Computed values

r²SCAN+rVV10 run on ThSc3Zr6Pt7Au3Pb7Sn3 (space group R3m, rhombohedral) finished: mass per unit volume = 11.40 g/cm³, energy above the convex hull of competing phases = 27 meV atom⁻¹, cohesive energy (E_coh) = 5.58 eV/atom
r²SCAN+rVV10 run on lithium tetrabromopalladate (Li2PdBr4) (space group Cmce, orthorhombic) finished: mass per unit volume = 4.56 g/cm³, energy above the convex hull of competing phases = 9 meV atom⁻¹, cohesive energy (E_coh) = 3.10 eV/atom
r2SCAN meta-GGA run on Pb5Ta4O15 (space group P-3c1, trigonal) finished: mass per unit volume = 10.23 g/cm³, energy above the convex hull of competing phases = 42 meV atom⁻¹, cohesive energy (E_coh) = 6.07 eV/atom
r2SCAN meta-GGA run on Sc3Al (space group P63/mmc, hexagonal) finished: mass per unit volume = 3.08 g/cm³, energy above the convex hull of competing phases = -13 meV atom⁻¹, cohesive energy (E_coh) = 4.21 eV/atom, total DOS at the Fermi energy = 0.84 per eV per atom
r²SCAN+U+rVV10 run on Cu(NO3)2 (space group P41212) finished: mass per unit volume = 2.39 g/cm³, energy above the convex hull of competing phases = 61 meV atom⁻¹
r2SCAN meta-GGA run on YHf2Au7 (space group P4/mmm, tetragonal) finished: mass per unit volume = 15.92 g/cm³, energy above the convex hull of competing phases = 58 meV atom⁻¹, cohesive energy (E_coh) = 4.68 eV/atom, total DOS at the Fermi energy = 0.31 per eV per atom
r2SCAN meta-GGA run on MgZnO2 (space group I41/amd, tetragonal) finished: mass per unit volume = 5.31 g/cm³, energy above the convex hull of competing phases = 46 meV atom⁻¹, cohesive energy (E_coh) = 4.47 eV/atom
r2SCAN meta-GGA run on W5Os2Ir5 (space group P2/m) finished: mass per unit volume = 21.24 g/cm³, energy above the convex hull of competing phases = 29 meV atom⁻¹, cohesive energy (E_coh) = 7.89 eV/atom, total DOS at the Fermi energy = 0.55 per eV per atom
r²SCAN+U run on K2FeSi3O9 (space group P-1) finished: mass per unit volume = 3.10 g/cm³, energy above the convex hull of competing phases = 46 meV atom⁻¹
r2SCAN meta-GGA run on CoNi2OsIr2Pt4 (space group P4mm, tetragonal) finished: mass per unit volume = 18.56 g/cm³, energy above the convex hull of competing phases = 23 meV atom⁻¹, cohesive energy (E_coh) = 5.99 eV/atom, total DOS at the Fermi energy = 0.85 per eV per atom
r2SCAN meta-GGA run on Mg5Rh2Pd (space group P4mm, tetragonal) finished: mass per unit volume = 5.45 g/cm³, energy above the convex hull of competing phases = 8 meV atom⁻¹, cohesive energy (E_coh) = 3.44 eV/atom, total DOS at the Fermi energy = 0.32 per eV per atom
r2SCAN meta-GGA run on SrPdS2 (space group I41/amd, tetragonal) finished: mass per unit volume = 5.04 g/cm³, energy above the convex hull of competing phases = 99 meV atom⁻¹, cohesive energy (E_coh) = 4.31 eV/atom